Calculated properties

At the r²SCAN level, SrS2 (strontium disulfide) (I4/mcm) shows a density-of-states mass of the electrons of 2.08 mₑ, an electron mass in the lightest direction of 0.43 mₑ, an electron mass in the heaviest direction of 1.72 mₑ, an electrons' distance to the next band at their edge of 0.76 eV, a density-of-states mass of the holes of 0.71 mₑ and a hole mass in the lightest direction of 0.40 mₑ.

According to r²SCAN+U+rVV10, MnBr2 (manganese bromide) (P-3m1) has a density-of-states mass of the electrons of 5.77 mₑ, an electrons' least distance to the next band, among the states near their edge of 0.82 eV, an electron mass in the lightest direction of 1.04 mₑ, an electrons' distance to the next band at their edge of 0.97 eV, a density-of-states mass of the holes of 4.97 mₑ and a holes' least distance to the next band, among the states near their edge of 0.00 eV.

According to r²SCAN, CaSi2H4I2 (C2/m) has a density-of-states mass of the electrons of 0.71 mₑ, an electron mass in the lightest direction of 0.15 mₑ, an electron mass in the heaviest direction of 2.79 mₑ, an electrons' distance to the next band at their edge of 0.64 eV, a density-of-states mass of the holes of 1.39 mₑ and a hole mass in the lightest direction of 0.19 mₑ.

According to r²SCAN+D4, AgI (silver(I) iodide) (P-3m1) has a density-of-states mass of the electrons of 0.27 mₑ, an electrons' least distance to the next band, among the states near their edge of 1.87 eV, an electron mass in the lightest direction of 0.21 mₑ, an electron mass in the heaviest direction of 0.31 mₑ, an electrons' distance to the next band at their edge of 1.94 eV and a density-of-states mass of the holes of 3.89 mₑ. When AgI (phase not stated) is measured, the electron mass is 0.53 m_e (weighted average over directions).

At the r²SCAN level, CrSeI (P4_2/mmc) shows a density-of-states mass of the electrons of 0.51 mₑ, an electron mass in the lightest direction of 0.06 mₑ, an electron mass in the heaviest direction of 4.50 mₑ, an electrons' distance to the next band at their edge of 0.19 eV, a density-of-states mass of the holes of 1.34 mₑ and a hole mass in the lightest direction of 0.10 mₑ.

At the r²SCAN+D4 level, Ag2CO3 (silver(I) carbonate) (P2_1/m) shows a density-of-states mass of the electrons of 0.90 mₑ, an electrons' least distance to the next band, among the states near their edge of 1.64 eV, an electron mass in the lightest direction of 0.40 mₑ, an electron mass in the heaviest direction of 1.83 mₑ, an electrons' distance to the next band at their edge of 1.97 eV and a density-of-states mass of the holes of 2.81 mₑ.

At the r²SCAN+rVV10 level, Ag2SrSiSe4 (I222) shows a density-of-states mass of the electrons of 0.23 mₑ, an electron mass in the lightest direction of 0.15 mₑ, an electron mass in the heaviest direction of 0.38 mₑ, an electrons' distance to the next band at their edge of 1.65 eV, a density-of-states mass of the holes of 0.37 mₑ and a hole mass in the lightest direction of 0.26 mₑ.

At the r²SCAN level, SrZnO2 (strontium zinc oxide) (Pnma) shows a density-of-states mass of the electrons of 0.34 mₑ, an electron mass in the lightest direction of 0.31 mₑ, an electron mass in the heaviest direction of 0.39 mₑ, an electrons' distance to the next band at their edge of 1.68 eV, a density-of-states mass of the holes of 7.08 mₑ and a hole mass in the lightest direction of 0.84 mₑ.

According to r²SCAN+D4, PtGeTe (Pca2_1) has a density-of-states mass of the electrons of 0.78 mₑ, an electrons' least distance to the next band, among the states near their edge of 0.18 eV, an electron mass in the lightest direction of 0.38 mₑ, an electron mass in the heaviest direction of 0.78 mₑ, an electrons' distance to the next band at their edge of 0.43 eV and a density-of-states mass of the holes of 0.70 mₑ.

According to r²SCAN, NaCuO (Cmme) has a density-of-states mass of the electrons of 1.191 mₑ, an electron mass in the lightest direction of 0.459 mₑ, an electron mass in the heaviest direction of 1.231 mₑ, an electrons' distance to the next band at their edge of 1.14 eV, a density-of-states mass of the holes of 1.52 mₑ and a hole mass in the lightest direction of 0.441 mₑ.

According to r²SCAN, orthorhombic magnesium silicon nitride (Pna2_1) has a density-of-states mass of the electrons of 0.36 mₑ, an electron mass in the lightest direction of 0.36 mₑ, an electron mass in the heaviest direction of 0.38 mₑ, an electrons' distance to the next band at their edge of 1.27 eV, a density-of-states mass of the holes of 3.15 mₑ and a hole mass in the lightest direction of 0.95 mₑ.

At the r²SCAN level, Tl2FeBrF4 (P4/mmm) shows a density-of-states mass of the electrons of 24.28 mₑ, an electron mass in the lightest direction of 32.49 mₑ, an electrons' distance to the next band at their edge of 0.19 eV, a density-of-states mass of the holes of 4.98 mₑ, a hole mass in the lightest direction of 0.90 mₑ and a holes' distance to the next band at their edge of 0.00 eV.

At the r²SCAN+rVV10 level, double perovskite Cs2AgAsCl6 (Fm-3m) shows a density-of-states mass of the electrons of 0.89 mₑ, an electron mass in the lightest direction of 0.36 mₑ, an electron mass in the heaviest direction of 0.36 mₑ, an electrons' distance to the next band at their edge of 2.28 eV, a density-of-states mass of the holes of 1.12 mₑ and a hole mass in the lightest direction of 0.42 mₑ.

At the r²SCAN+rVV10 level, CaLu2Se4 (P2/m) shows a density-of-states mass of the electrons of 0.59 mₑ, an electron mass in the lightest direction of 0.26 mₑ, an electron mass in the heaviest direction of 2.77 mₑ, an electrons' distance to the next band at their edge of 1.78 eV, a density-of-states mass of the holes of 0.83 mₑ and a hole mass in the lightest direction of 0.43 mₑ.

According to r²SCAN+rVV10, ordered In0.75Al0.25Se (R3m) has a density-of-states mass of the electrons of 0.15 mₑ, an electron mass in the lightest direction of 0.14 mₑ, an electron mass in the heaviest direction of 0.17 mₑ, an electrons' distance to the next band at their edge of 0.32 eV, a density-of-states mass of the holes of 0.76 mₑ and a hole mass in the lightest direction of 0.14 mₑ.

At the r²SCAN level, SrMg2As2 (P-3m1) shows a density-of-states mass of the electrons of 1.41 mₑ, an electron mass in the lightest direction of 0.28 mₑ, an electron mass in the heaviest direction of 1.88 mₑ, an electrons' distance to the next band at their edge of 2.21 eV, a density-of-states mass of the holes of 1.55 mₑ and a hole mass in the lightest direction of 0.62 mₑ.

According to r²SCAN+rVV10, NaPaN2 (R-3m) has a density-of-states mass of the electrons of 5.71 mₑ, an electron mass in the lightest direction of 1.96 mₑ, an electron mass in the heaviest direction of 6.67 mₑ, an electrons' distance to the next band at their edge of 1.06 eV, a density-of-states mass of the holes of 3.12 mₑ and a hole mass in the lightest direction of 0.73 mₑ.

At the r²SCAN+D4 level, BiCd2As3Cl4 (Pm) shows a density-of-states mass of the electrons of 0.16 mₑ, an electrons' least distance to the next band, among the states near their edge of 0.54 eV, an electron mass in the lightest direction of 0.12 mₑ, an electron mass in the heaviest direction of 0.31 mₑ, an electrons' distance to the next band at their edge of 0.64 eV and a density-of-states mass of the holes of 0.95 mₑ.

At the r²SCAN level, SiN (silicon mononitride) (Cmc2_1) shows a density-of-states mass of the electrons of 1.10 mₑ, an electron mass in the lightest direction of 0.52 mₑ, an electron mass in the heaviest direction of 1.15 mₑ, an electrons' distance to the next band at their edge of 2.56 eV, a density-of-states mass of the holes of 0.82 mₑ and a hole mass in the lightest direction of 0.30 mₑ.

According to r²SCAN, spinel cadmium aluminate has a density-of-states mass of the electrons of 0.34 mₑ, an electron mass in the lightest direction of 0.34 mₑ, an electron mass in the heaviest direction of 0.34 mₑ, an electrons' distance to the next band at their edge of 4.26 eV, a density-of-states mass of the holes of 7.80 mₑ and a hole mass in the lightest direction of 1.54 mₑ.

According to r²SCAN+U+rVV10, Rb2MnBr4 (I4/mmm) has a density-of-states mass of the electrons of 0.51 mₑ, an electrons' least distance to the next band, among the states near their edge of 0.18 eV, an electron mass in the lightest direction of 0.39 mₑ, an electron mass in the heaviest direction of 1.13 mₑ, an electrons' distance to the next band at their edge of 0.28 eV and a density-of-states mass of the holes of 2.90 mₑ.

According to r²SCAN, Ca2SbI (I41/amd) has a density-of-states mass of the electrons of 0.48 mₑ, an electron mass in the lightest direction of 0.28 mₑ, an electron mass in the heaviest direction of 1.14 mₑ, an electrons' distance to the next band at their edge of 1.32 eV, a density-of-states mass of the holes of 1.75 mₑ and a hole mass in the lightest direction of 0.62 mₑ.

According to r²SCAN, demicheleite-(Br) (bismuth sulfide bromide) (Pnma) has a density-of-states mass of the electrons of 1.37 mₑ, an electron mass in the lightest direction of 0.28 mₑ, an electron mass in the heaviest direction of 1.21 mₑ, an electrons' distance to the next band at their edge of 0.35 eV, a density-of-states mass of the holes of 2.43 mₑ and a hole mass in the lightest direction of 0.97 mₑ.

At the r²SCAN+D4 level, Cu3CdSeI3 (P-3m1) shows a density-of-states mass of the electrons of 0.37 mₑ, an electrons' least distance to the next band, among the states near their edge of 0.34 eV, an electron mass in the lightest direction of 0.25 mₑ, an electron mass in the heaviest direction of 2.44 mₑ, an electrons' distance to the next band at their edge of 0.38 eV and a density-of-states mass of the holes of 4.18 mₑ.